F3OPa (space group R-3c), ion: F, by: vacancy
functional: the learned potential PET-MAD (on structures that it relaxed and DFT didn't)
fluorine vacancy migration energy Em (machine-learning interatomic potential): 0.02 eV
Em(V_F) for 3D percolation (MLIP): 0.02 eV

F6GdY (space group P-1), ion: F, by: vacancy
functional: the learned potential PET-OMat (on structures that it relaxed and DFT didn't)
fluorine vacancy migration energy Em (machine-learning interatomic potential): 0.37 eV
Em(V_F) for 3D percolation (MLIP): 0.56 eV